Task: estimate the r²SCAN+rVV10 result for OH on the pristine bixbyite Y2O3 (111) surface (coverage 0.52 per nm², intact).
Answer: shortest bond length between an O atom of the adsorbate and an Y atom of the surface 2.42 Å and largest adsorption-induced change in O-H bond length -0.012 Å